DFT results

AgCdSb in F-43m, (110) surface, 6.9 Å film; MACE-MPA-0 (machine-learned potential); E_surf: 0.46 J/m2
rock-salt ZnO (110), 9.2 Å film; rigid-ion Morse (force field); E_surf: 1.94 J/m2
InGaO3 (0001) in R-3, 18.8 Å film; PBE+D3 (remark: doubtful: it includes the strain energy of another functional's geometry); E_surf: 1.33 J/m2
PtBi2 (100) in I4/mmm, 5.1 Å film; DFT (LDA) (remark: doubtful: it includes the strain energy of another functional's geometry); E_surf: 0.88 J/m2
InGaP2 (100) in Pmn21, 8.0 Å film; MACE-MPA-0+D3(BJ) (machine-learned potential); E_surf: 0.76 J/m2
TiTaSi4 in F222, (110) surface, 6.2 Å film; DFT-r2SCAN; E_surf: 2.56 J/m2
MgZnO2 (10-10) in R-3m, 5.3 Å film; DFT-PBE; E_surf: 1.47 J/m2
GaAlP2 in P3m1, (11-20) surface, 5.8 Å film; rSCAN (remark: doubtful: it includes the strain energy of another functional's geometry); E_surf: 0.93 J/m2
Al2AsSb (11-20) in R3m, 6.3 Å film; LAK (remark: doubtful: it includes the strain energy of another functional's geometry); E_surf: 0.74 J/m2
merenskyite (PdTe2), (10-10) surface plane, 17.6 Å film; DFT-PBE; E_surf: 0.41 J/m2
TiAu4 (110) in I4/m, 9.1 Å film; DFT-r2SCAN (remark: doubtful: it includes the strain energy of another functional's geometry); E_surf: 1.21 J/m2
WMoGe2Si2 (110) in P4mm, 4.6 Å film; DFT-PBE; E_surf: 1.80 J/m2
NbGaC2 (11-20) in P-3m1, 5.3 Å film; PET-MAD-S 1.6 (machine-learned potential); E_surf: 1.88 J/m2
CdZnS2 (11-20) in P3m1, 5.9 Å film; DFT-PBEsol; E_surf: 0.43 J/m2
LiI (110) in Fm-3m, 8.4 Å film; PET-MAD-S 1.6+D3(BJ) (machine-learned potential); E_surf: 0.31 J/m2
Ta2AsP (010) in Imm2, 5.1 Å film; DFT-PBEsol (remark: doubtful: it includes the strain energy of another functional's geometry); E_surf: 2.84 J/m2
GeSiO4 in P21/c, (001) surface, 4.7 Å film; DFT-PBEsol; E_surf: 1.08 J/m2
RuCoAl4 (11-20) in R-3m, 8.1 Å film; DFT-PBE (remark: doubtful: it includes the strain energy of another functional's geometry); E_surf: 1.47 J/m2
FeCo (010) in Cmmm, 16.2 Å film; DFT-PBE; E_surf: 2.27 J/m2
Ta2WMo2 in Cm, (010) surface, 9.1 Å film; DFT-PBE; E_surf: 2.79 J/m2
monoclinic NaN3 (100), 17.7 Å film; MACE-MPA-0 (machine-learned potential) (remark: doubtful); E_surf: 0.28 J/m2
GaVC2 (10-10) in P63mc, 5.7 Å film; DFT-PBE; E_surf: 1.22 J/m2
BaSn3 (0001) in P63/mmc, 10.8 Å film; DFT-r2SCAN (remark: doubtful: it includes the strain energy of another functional's geometry); E_surf: 0.31 J/m2
Mg3P2 in P-3m1, (10-11) surface, 12.5 Å film; DFT-PBEsol; E_surf: 1.03 J/m2
beta-MoB2 (11-20) in R-3m, 7.5 Å film; DFT-r2SCAN (remark: doubtful: it includes the strain energy of another functional's geometry); E_surf: 3.14 J/m2
α-SrSi2 (001), 8.1 Å film; optB86b-vdW (remark: doubtful: it includes the strain energy of another functional's geometry); E_surf: 1.04 J/m2
LiAlS2 (11-20) in P3m1, 9.4 Å film; PET-OMat-S (machine-learned potential); E_surf: 0.27 J/m2
Ru2Ir (001) in C2/m, 18.7 Å film; PET-OMAD-S (machine-learned potential); E_surf: 3.27 J/m2
LaIn3 in Pm-3m, (111) surface, 11.1 Å film; PBE+D3(BJ) (remark: doubtful: it includes the strain energy of another functional's geometry); E_surf: 0.96 J/m2
LiScO2 (001) in P41212, 4.9 Å film; MACE-MPA-0 (machine-learned potential); E_surf: 1.19 J/m2
In5As4Sb (11-20) in R3m, 6.6 Å film; DFT (LDA) (remark: doubtful: it includes the strain energy of another functional's geometry); E_surf: 0.62 J/m2
alpha-LiAlO2 (11-20), 7.0 Å film; rSCAN (remark: doubtful: it includes the strain energy of another functional's geometry); E_surf: 2.36 J/m2